dissociation of adsorbed MoH$_2$ into adsorbed MoH and H on Mo(110); RPBE//rev-vdW-DF2 (remark: this method puts whole depositions too far uphill); energy change of the surface reaction, each species adsorbed on its own 0.01 eV
dissociation of adsorbed PF$_2$ into adsorbed PF and F on Ru(0001); r2SCAN+rVV10//rev-vdW-DF2 (remark: not checked against measurements); energy change of the surface reaction, each species adsorbed on its own -0.28 eV
(101)-oriented α-cristobalite SiO$_2$ capped with 4.9 Cl atoms per nm² of surface, reaction HfCl4 → HfCl3* + Cl* (opening one of the surface's Si-O bonds), 1.63 nm² periodic slab model; rev-vdW-DF2//r2SCAN+rVV10 (remark: not checked against measurements); reaction energy from the separated reactants to the adsorbed products 1.64 eV
the reaction Ir(CH2CCH2)* → Ir* + CH2CCH2* on Ir(111); optB88-vdW//rev-vdW-DF2 (remark: this method puts whole depositions too far uphill); energy change of the surface reaction, each species adsorbed on its own 0.17 eV
reaction hfac* + O* → CF3C(O)CC(CF3)O* + OH* on Rh(211), hfac: hexafluoroacetylacetonate; rev-vdW-DF2 (remark: not checked against measurements); energy change of the surface reaction, each species adsorbed on its own 0.21 eV
amorphous HfO$_2$ film surface with an areal OH density of 6.7/nm², reaction O-H* + Hf(NMe2)4 → O-Hf(NMe2)3* + HNMe2 (Hf(NMe2)4 = tetrakis(dimethylamido)hafnium) at a full inhibitor layer of benzenethiol (bound by PhSH + OH* → C6H5S* + H2O; 4.2 per nm²), less one molecule per cell,, 1.19 nm² periodic slab model; r2SCAN+rVV10 (remark: not checked against measurements; a surface atom is drawn up, over an unknown barrier; one patch of a glass that a learned potential made); reaction energy from the separated reactants to the adsorbed products -0.60 eV
clean (110) facet of W, reaction ZrCl4 → ZrCl3* + Cl* at a full inhibitor layer of (dimethylamino)trimethylsilane (bound by SiMe3(NMe2) → SiC5H14N* + ½ H2; 2.0 per nm²), 1.48 nm² periodic slab model; r2SCAN+rVV10 (remark: not checked against measurements; the inhibitors move aside, over an unknown barrier); reaction energy from the separated reactants to the adsorbed products -2.24 eV
the reaction AlH2(Cp)* → AlH(Cp)* + H* on Al-terminated RuAl(100); optB88-vdW//rev-vdW-DF2 (remark: this method puts whole depositions too far uphill); energy change of the surface reaction, each species adsorbed on its own 0.75 eV
organosilicate glass (SiCOH) with CH2 as a quarter of its bridges (modelled as Si32C16O48H32), reaction Si-O + NH3 → Si-NH2 + H-O of one molecule with one Si-O bond, mean over 3 typical bonds; r2SCAN+rVV10 (remark: this method missed its lab check on reaction energies; the glass is a bond-switching model); energy of the product minus that of the free molecule plus the empty glass 1.24 eV
Si(111), with one H on each top Si atom, etch step (*Si)SiCl3 + Cl(g) → *Si• + SiCl4(g) (Cl• breaking the last Si-Si back bond; once the site has reacted with 2 HCl), 1.15 nm² cell; HSE06-D3(BJ)//r2SCAN+rVV10 (remark: not checked against measurements; the path was followed in a higher electronic state; without the halogen atom's spin-orbit coupling); E(adsorbed products) − E(separated reactants) -2.95 eV
AlClI(a) → AlCl(a) + I(a) on NiAl(110)-Al/Ni; RPBE//rev-vdW-DF2 (remark: this method puts whole depositions too far uphill); energy change of the surface reaction, each species adsorbed on its own -0.06 eV
Ti(NH$_3$)I(a) → Ti(NH$_3$)(a) + I(a) on TiN(100)-N/Ti; rev-vdW-DF2 (remark: this method puts whole depositions too far uphill); energy change of the surface reaction, each species adsorbed on its own 1.02 eV